Computed values

| Compound | System | Theory | Remark | Result |
|---|---|---|---|---|
| α-cristobalite SiO2(101) with 4.9 single silanols per nm² | reaction O-GaMe2* + H2O + H2O → O-GaMe(OH)* + CH4 + H2O (co-reactant's ligand exchange; following O-H* + GaMe3 → O-GaMe2* + CH4; the grafted Ga is bonded to one O and one OH of the surface), 1.63 nm² cell | rev-vdW-DF2//r²SCAN+rVV10 | r2SCAN+rVV10 missed its lab check on barriers | E_a from the adsorbed state 1.18 eV; transition state energy with respect to the isolated reactants -0.30 eV; backward barrier from the adsorbed products 1.73 eV |
| otherwise H-covered Si(001)-2×1 | reaction SiH3Cl(g) → SiH2Cl* + H* (dissociative adsorption) at the two atoms of one dimer (bare Si and bare Si), 2.36 nm² cell | rev-vdW-DF2//r²SCAN+rVV10 | r2SCAN+rVV10 missed its lab check on barriers | E_a from the adsorbed state 0.10 eV; transition state energy with respect to the isolated reactants -0.28 eV; backward reaction barrier 1.95 eV |